First-principles data

Task: estimate the r2SCAN result for WOsLiO$_6$ in P312, No. 149.
Answer: magnetic moment per atom 0.0 Bohr magnetons per atom

Task: estimate the r2SCAN+rVV10 result for Nb$_2$MnTeS$_3$ in Cc, No. 9.
Answer: magnetic moment per atom 0.0 Bohr magnetons per atom

Task: estimate the r2SCAN result for SnCaSr$_2$S$_4$ in Pmn2$_1$, No. 31.
Answer: magnetic moment per atom 0.0 Bohr magnetons per atom

Task: estimate the r2SCAN+rVV10 result for AlCs$_6$Sb$_3$ in P2$_1$/m, No. 11.
Answer: magnetic moment per atom 0.0 Bohr magnetons per atom